Calculations on thermal ALD of Ni on Ni(111) from Ni(CH2CHCH2)Cp, then H2O2 (doses: 10 Pa for 2 s then 100 Pa for 10 s, with 5 s purges) with a mean-field microkinetic model on optB88-vdW//rev-vdW-DF2 (worse than guessing on published processes) (remark: this model missed its lab check; the model has no sink for the precursor's carbon, so any that stays limits growth; no sign that the precursor is stable) yield a top of the ALD temperature window over a 50 to 400 °C sweep of 400 °C.
With a mean-field microkinetic model on rev-vdW-DF2 (worse than guessing on published processes), we obtain for thermal ALD of W on W(110) from WOF4, then SiH4 (doses: 10 Pa for 2 s then 100 Pa for 10 s, with 5 s purges) (remark: this model missed its lab check; some by-products' volatility is assumed; saturation is unsure, as dense layers rebuild the surface; rests on which adsorbates are assumed to crowd each other; the film may be impure; by-products leave only because the model's crowding weakens their binding) a top of the ALD temperature window over a 50 to 400 °C sweep of 400 °C.
With a mean-field microkinetic model on r2SCAN+rVV10//rev-vdW-DF2 (worse than guessing on published processes), we obtain for thermal ALD of Rh on Rh(211) from Rh(MeCp)(chd), then H2 (doses: 10 Pa for 2 s then 100 Pa for 10 s, with 5 s purges, chd: 1,3-cyclohexadiene) (remark: this model missed its lab check; every site acts as a step edge in the model; the precursor already loosens a ligand as it lands; the model has no sink for the precursor's carbon, so any that stays limits growth; no sign that the precursor is stable; the slab's lower magnetic state isn't used; the window has gaps) a top of the ALD temperature window over a 50 to 400 °C sweep of 400 °C.
Calculations on Ru growth on Ru(10-11) by thermal ALD, half-cycle A: Ru(dmbd)(CO)3, half-cycle B: NH3 (doses: 10 Pa for 2 s then 100 Pa for 10 s, with 5 s purges, dmbd: 2,3-dimethylbutadiene) with a mean-field microkinetic model on rev-vdW-DF2 (worse than guessing on published processes) (remark: this model missed its lab check; the precursor already loosens a ligand as it lands; the model has no sink for the precursor's carbon, so any that stays limits growth; no sign that the precursor is stable; rests on which adsorbates are assumed to crowd each other; the precursor may go on decomposing, so the real window may end far lower; the film may be impure) yield a top of the ALD temperature window over a 50 to 400 °C sweep of 400 °C.
Calculations on Ir growth on Ir(100) by thermal ALD with alternating pulses of Ir(Cp)(COD) and N2H4 (doses: 10 Pa for 2 s then 100 Pa for 10 s, with 5 s purges, cod: 1,5-cyclooctadiene) with a mean-field microkinetic model on r2SCAN+rVV10//rev-vdW-DF2 (worse than guessing on published processes) (remark: this model missed its lab check; the model has no sink for the precursor's carbon, so any that stays limits growth; no sign that the precursor is stable) yield a top of the ALD temperature window over a 50 to 400 °C sweep of 400 °C.